CuPt-ordered Ga2AsSb (space group R3m) | GGA-PBEsol | volume 25.8 Å³/atom